When SnPt2S6 (P-31m) (-1% biaxial strain in the (0001) plane) is calculated with PBE+D3(BJ), the a is 6.143 Å, the length of lattice vector c is 5.526 Å, the density ρ is 6.448 g/cm³, the mean NN distance is 2.408 Å, the smallest first-neighbour distance of tin is 2.547 Å and the maximum distance from Sn to its first-shell neighbors is 2.547 Å.
We ran HSE06@PBE on cubic CsGeCl3 (Pm-3m, No. 221) and found that its calculated direct band gap is 1.393 eV.